Simulation summary

compound	space group	system	method	result
YNbO4	Cmmm	-	DFT (PBEsol)	wavenumber of the lowest-lying optical phonon at the Brillouin zone centre (negative if imaginary) -180.7 cm-1; direction-averaged optical dielectric constant 5.319; n_avg (long-wavelength limit, mean over directions) 2.306
CdPt5As	P4/mmm	on the lattice of CdPt5P	HSE12	wavenumber of the lowest-lying optical phonon at the Brillouin zone centre (negative if imaginary) 76.16 cm-1
SrAg2Se2	P-3m1	-	r2SCAN meta-GGA	wavenumber of the lowest-lying optical phonon at the Brillouin zone centre (negative if imaginary) 50.76 cm-1
Al5PBi2Sb2	R3m	-	GAM	wavenumber of the lowest-lying optical phonon at the Brillouin zone centre (negative if imaginary) 30.88 cm-1
NaSnAs	P6_3mc	-	rev-vdW-DF2	wavenumber of the lowest-lying optical phonon at the Brillouin zone centre (negative if imaginary) 35.01 cm-1
hexagonal InGaO3	P63/mmc	at 3 GPa	SevenNet-l3i5 (machine-learned potential)	wavenumber of the lowest-lying optical phonon at the Brillouin zone centre (negative if imaginary) 81.74 cm-1
Sn5SSe2Te2	R3m	-	r2SCAN meta-GGA	wavenumber of the lowest-lying optical phonon at the Brillouin zone centre (negative if imaginary) 26.09 cm-1
YInF4	C2/c	-	PET-MAD-S 1.6 (machine-learned potential)	wavenumber of the lowest-lying optical phonon at the Brillouin zone centre (negative if imaginary) 34.57 cm-1